formula	symmetry	case	functional	remark	result
SrCa3SiTe2	C2	-	r2SCAN+rVV10	-	net moment 0.00 μB/atom
K2VSbSe2S3	P21/m	-	optB86b-vdW	-	volume 28.8 Å³/atom
MgZnHfO4	P4122	(110) surface	r2SCAN meta-GGA	may be polar	surface energy 1.83 J/m2
Li3B13N14	Pm	-	r2SCAN+rVV10	-	energy of formation -1.27 eV/atom
CsTaF6	R-3	-	r2SCAN meta-GGA	-	bulk modulus 14 GPa
Sr8O7	P4/mmm	-	r2SCAN+rVV10	-	shear modulus 52 GPa
Ca2Hg3CdO6	P6_3/mcm	-	r2SCAN meta-GGA	-	energy of formation -1.56 eV/atom
MgSc2Ga2O7	Pm	-	r2SCAN meta-GGA	-	volume 11.1 Å³/atom
Ca3TbAu2As4	R-3m	(10-14) surface	r2SCAN meta-GGA	-	work function 4.46 eV
RbKSeO3	P-3m1	-	r2SCAN meta-GGA	-	volume 19.8 Å³/atom
AlTe	P63/mmc	-	r2SCAN+rVV10	-	net moment 0.00 μB/atom
Ta2VTe2	I4/mmm	-	r2SCAN+rVV10	-	energy of formation -0.26 eV/atom